CsLaSTe (R3m), -3.6% biaxial strain in the (0001) plane by CHGNet 0.3.0 (machine-learned potential) => strain energy per atom 9.128 meV atom⁻¹, direction-averaged in-plane stress σip (positive for tension) -1.174 GPa
high-temperature hexagonal Al2BaO4, +2.4% biaxial strain in the (0001) plane, other dimensions held by DFT (PBEsol) => strain energy per atom 10.27 meV atom⁻¹, direction-averaged in-plane stress σip (positive for tension) 4.496 GPa
Mn8Ge (I4/mmm, tetragonal), -0.8% biaxial strain in the (001) plane by PET-OMat-S (machine-learned potential) => strain energy per atom 0.798 meV atom⁻¹, direction-averaged in-plane stress σip (positive for tension) -1.521 GPa
Ge4SeTe3 (Cm), -3.6% biaxial strain in the (001) plane, other dimensions held by r2SCAN meta-GGA => strain energy per atom 19.77 meV atom⁻¹, direction-averaged in-plane stress σip (positive for tension) -3.450 GPa
TlCuO2 (P63/mmc), -1.5% biaxial strain in the (0001) plane by DFT (PBEsol) => strain energy per atom 2.946 meV atom⁻¹, direction-averaged in-plane stress σip (positive for tension) -1.857 GPa
AgLi2AsSeS3 (Cm, monoclinic), +1.2% biaxial strain in the (100) plane by DFT (PBEsol) => strain energy per atom 1.128 meV atom⁻¹, direction-averaged in-plane stress σip (positive for tension) 0.786 GPa
GeSb6S10 (R-3m, rhombohedral), +3% biaxial strain in the (0001) plane, other dimensions held by rev-vdW-DF2 => strain energy per atom 15.65 meV atom⁻¹, direction-averaged in-plane stress σip (positive for tension) 3.391 GPa
low-temperature monoclinic BaBiO3 (P21/c), +3% biaxial strain in the (001) plane by r2SCAN meta-GGA => strain energy per atom 20.02 meV atom⁻¹, direction-averaged in-plane stress σip (positive for tension) 6.454 GPa
Ag2CaBaAs2 (P-3m1, trigonal), -0.75% uniaxial strain along [11-20] by r2SCAN meta-GGA => strain energy per atom 0.466 meV atom⁻¹, uniaxial stress (tension positive) -0.762 GPa
Hf3Ta3Si4 (Amm2), -1% uniaxial strain along [100] by PET-OMAD-S (machine-learned potential) => strain energy per atom 0.903 meV atom⁻¹, uniaxial stress (tension positive) -1.773 GPa
ZrCu (Cm, monoclinic), -4.5% uniaxial strain along [001] by SevenNet-l3i5 (machine-learned potential) => strain energy per atom 4.619 meV atom⁻¹, uniaxial stress (tension positive) -1.817 GPa
PtSn2S3Se3 (P3m1, trigonal), +1% uniaxial strain along [1-100], other dimensions held by r²SCAN+D3(BJ) => strain energy per atom 0.974 meV atom⁻¹, uniaxial stress (tension positive) 1.411 GPa